{"formula": "an isolated pair of neutral Ti and Nb atoms", "case": "lowest electronic state found, head-on collision, by centre-of-mass energy", "xc": "scalar-relativistic PBE0", "remark": "not checked against measurements", "minimum internuclear distance at a collision energy of 1 eV [Å]": 1.607, "minimum internuclear distance at a collision energy of 3 eV [Å]": 1.545, "minimum internuclear distance at a collision energy of 10 eV [Å]": 1.416, "minimum internuclear distance at a collision energy of 30 eV [Å]": 1.244, "minimum internuclear distance at a collision energy of 100 eV [Å]": 1.016, "minimum internuclear distance at a collision energy of 300 eV [Å]": 0.802}
{"formula": "the gas-phase dissociative ionization e⁻ + TiF3(OH) → TiF2(OH)⁺ + F + 2 e⁻", "xc": "PBE0-D3(BJ)//ωB97X-D3(BJ)", "remark": "not checked against measurements", "0 K thermochemical threshold energy [eV]": 14.22}
{"formula": "Y/Nb co-substituted ZrO2 (monoclinic, P21/c) with cation fractions of 6.25% and 6.25%, respectively", "case": "-2% biaxial strain relative to the polar phase's (001) plane, lowest-energy orientation for this phase, one Zr28Y2Nb2O64 SQS cell", "xc": "DFT (r2SCAN)", "remark": "not checked against measurements", "tr(ε^S)/3 (static, relative)": 19.8, "zero-frequency out-of-plane permittivity, strain-clamped, with the long axis along the film normal and an in-plane twofold axis": 16.5, "⟨ε_∞⟩": 4.92, "smallest principal value of ε_r^S (static)": 16.3, "intermediate principal value of the clamped static dielectric tensor": 21.3, "highest principal static relative permittivity at constant strain": 22.0}
{"formula": "wurtzite ZnO with Mg on 50% of the cation sites, with the dopants filling whole columns along c", "case": "stress-free, Zn24Mg24O48 cell, single domain", "xc": "hybrid DFT (HSE06)", "remark": "the same calculation in r2SCAN+rVV10 missed its lab check", "d33 piezoelectric coefficient [pm/V]": 13.8, "d31 piezoelectric coefficient [pm/V]": -6.1, "d15 piezoelectric coefficient [pm/V]": -8.5, "d33,f piezo coefficient of a clamped thin film (c-axis direction) [pm/V]": 7.40}
{"formula": "adsorbate-free W(110)", "case": "Mo atom (in ClMoO2; bonded to 2 O and Cl, and to W of the surface) of the adsorbed product of the step MoO2Cl2 → MoO2Cl* + Cl*, coverage = 0.88/nm2", "xc": "PBEsol ΔSCF on r2SCAN+rVV10 geometries", "remark": "its lab check passed, but had no case like this; its calibration, in a metal, may not carry over; the product may have lower forms; less sure for a transition metal in a compound", "Fermi-referenced Mo 3d5/2 XPS binding energy calibrated to a single measured peak [eV]": 228.44}
{"formula": "low-density a-InGaZnO4 (ρ = 5.53 g/cm³)", "case": "O atom (of a hydroxyl; neighbours Zn at 1.94 Å (which has 4 O), Zn at 2.12 Å (4 O), In at 2.32 Å (5 O); H at 0.995 Å; 0.99 Å from the defect) at interstitial H (charge -1; as a hydroxyl; nearest metals Zn at 2.3 Å, Zn at 2.4 Å, Ga at 3.0 Å, In at 3.0 Å and Zn at 3.0 Å)", "xc": "LAK ΔSCF on r2SCAN geometries", "remark": "a learned potential made the glass; metals trap two of the electrons, and in HSE06 such forms are almost never as stable as charge +1; includes a lasting rearrangement of the glass; without the cell's charged background, about 0.2 eV higher per unit of positive charge", "core-electron binding energy shift ΔCEBE of O 1s from the O mean in the defect-free film [eV]": 0.65}
{"formula": "the gas-phase dissociative ionization e⁻ + ScI2(OH) → ScI(OH)⁺ + I + 2 e⁻", "xc": "PBE0-D3(BJ)//ωB97X-D3(BJ)", "remark": "not checked against measurements", "0 K thermochemical threshold energy [eV]": 10.23}
{"formula": "AlEt3 adsorbed on bare α-quartz SiO2(0001), closed by siloxane bridges", "case": "molecularly adsorbed at 0.70 per nm²", "xc": "rev-vdW-DF2//r2SCAN+rVV10", "remark": "not checked against measurements; counts from the monomer, though the vapour can be largely dimers", "adsorption energy E_ads (negative = exothermic) [eV]": -0.58}